MgCuGe2O6 (R3), at 6 GPa
functional: SevenNet-l3i5 (machine-learned potential)
V/N: 9.8 Å³ per atom

CuAlSiSe4 (Ama2)
functional: PET-OMAD-S (machine-learned potential)
ΔE$_f$: -0.39 eV/atom

LaIn$_2$SiGe (#107)
functional: SevenNet-0 (machine-learned potential)
remark: without LO-TO splitting
highest-frequency Γ mode without LO–TO splitting: 292 cm⁻¹

VSnSe$_4$, isolated sheet, uniaxial Δa/a$_0$ = -1%, with a the shortest lattice vector
functional: DFT (PBE)
magnetization M: 0.13 Bohr magnetons per atom

PrOCl (P4/nmm)
functional: PBE0
largest on-site spin moment: 1.900 Bohr magnetons

ScInN$_2$ (#160)
functional: DFT (r2SCAN)
hole effective mass m$_h$* harmonically averaged over directions: 0.915 mₑ

WMoN$_2$ (#26), -1.6% isotropic strain within the (010) plane
functional: DFT (PBEsol)
V/N: 9.8 Å³ per atom

Cd$_5$STe$_4$ (#160)
functional: LAK
computed minimum direct band gap: 0.871 eV